Simulation summary

the reaction PhEt* → cyclo[C(CH2CH2)CHCHCHCHCH]* + H* on Ru(10-15) (PhEt: ethylbenzene) was studied in rev-vdW-DF2 (remark: this method missed its lab check), where its transition-state energy relative to the adsorbed reactant equals 0.38 eV and its TS energy vs. gas-phase reactant equals -2.32 eV.

the reaction N2H4* → NH2NH* + H* on Mo(110) precovered with 8.9 Cl per nm² (1.12 nm² cell) was studied in RPBE//rev-vdW-DF2 (remark: the layer rearranges into a higher form than its reference, and a lower one may exist; the barrier may be too high, as the path starts above the reactants' lowest state; the reactant is unbound in this method, so this means little), where its transition-state energy relative to the adsorbed reactant equals 1.22 eV.